| Formula | Space group | Theory | Cross-section at the first peak of the F K edge by the Bethe-Salpeter equation [Mb] |
|---|---|---|---|
| ClO3F | R3m, no. 160 | the Bethe-Salpeter equation for an X-ray absorption spectrum (on r2SCAN's bands) | 3.76 |